Simulation summary

Sc3Re2Si4 (space group C2/c); r2SCAN meta-GGA; elastic constant C11 269 GPa; elastic constant C12 81.2 GPa; elastic constant C13 109 GPa; elastic constant C22 252 GPa; elastic constant C23 88.0 GPa; elastic constant C33 302 GPa
tetragonal Cd₄BeTe₅ (space group I-4, tetragonal); r²SCAN+rVV10; elastic constant C11 64.0 GPa; elastic constant C12 33.6 GPa; elastic constant C13 38.7 GPa; elastic constant C33 61.6 GPa; elastic constant C44 23.5 GPa; elastic constant C66 19.0 GPa